Formula  Case  Functional  Remark  Energy to transfer that O atom into the electrode [eV]
IrO2/o-ZrO2/IrO2 stack in short circuit ((001)-oriented Pca2_1 film, O-terminated (100) electrodes)  8 cation planes thick, rutile IrO2 strained to fit the film, single domain, polarization counted from cubic fluorite, polarized from bottom to top, with one O moved from the film's outermost layer into the electrode at the bottom interface, one per 80 Å², neutral cell  LDA on r2SCAN+rVV10 geometries  the same calculation in r2SCAN+rVV10 missed its lab check; an electrode reconstructed; the film didn't stay uniform, so its phase and any polarization are only the starting ones  5.62
a shorted capacitor of polar (Pca21) ZrO2 (001) between IrAl(110) electrodes  8 cation planes thick, CsCl-type IrAl strained to fit the film, abrupt single-domain model, polarization counted from cubic fluorite, polarized from bottom to top, with one O moved from the film's outermost layer into the electrode at the top interface, one per 80 Å², neutral cell  PBEsol on r2SCAN+rVV10 geometries  the same calculation in r2SCAN+rVV10 missed its lab check  3.16
short-circuited Ru(0001)/Pca2_1-HfO2(001)/Ru(0001) heterostructure  8 cation planes thick, hcp Ru strained to fit the film, abrupt single-domain model, polarization counted from cubic fluorite, polarized from bottom to top, with one O moved from the film's outermost layer into the electrode at the top interface, one per 79 Å², neutral cell  PBEsol with a finer k-mesh on r2SCAN+rVV10 geometries  the same calculation in r2SCAN+rVV10 missed its lab check; the electrode is strained by up to 6.4%  4.17